Calculated properties

[rev-vdW-DF2] CCCHCO on Ir(100) (remark: this method missed its lab check): formation energy (gas-phase references: CH4, H2O, H2) = 4.57 eV
[r2SCAN+rVV10//rev-vdW-DF2] CHCHCCHC adsorbed on Al-terminated NiAl(100) (remark: the same calculation in rev-vdW-DF2 missed its lab check): E_form using CH4 gas and H2 gas as references = 5.80 eV
[optB88-vdW//rev-vdW-DF2] CCCO on Rh(100) (remark: the same calculation in rev-vdW-DF2 missed its lab check): formation energy (gas-phase references: CH4, H2O, H2) = 4.18 eV